{"formula": "w-aluminum nitride", "case": "gallium-calcium pair (GaAl–CaAl), charge +1, spin 1, about C1 symmetry, nucleus: Al with 4 N at 1.86 to 1.91 Å, 5.27 Å from the atom with the most spin", "xc": "HSE06 hybrid DFT", "remark": "the isotropic part lacks core polarization", "smallest-magnitude principal value of the ²⁷Al hyperfine tensor [MHz]": -11.7, "intermediate-magnitude principal value of the ²⁷Al hyperfine tensor [MHz]": -13.1, "²⁷Al principal hyperfine constant Aii (largest in magnitude) [MHz]": -13.3}
{"formula": "α-alumina", "case": "chlorine-carbon pair (ClO–CO), charge 0, spin 1/2, about C1 symmetry, nucleus: Al with 5 O at 1.86 to 2.08 Å and 1 C at 1.90 Å, 1.9 Å from the atom with the most spin", "xc": "HSE06 hybrid DFT", "remark": "the isotropic part lacks core polarization", "smallest-magnitude principal value of the ²⁷Al hyperfine tensor [MHz]": -8.51, "intermediate-magnitude principal value of the ²⁷Al hyperfine tensor [MHz]": -19.5, "²⁷Al principal hyperfine constant Aii (largest in magnitude) [MHz]": -20.2}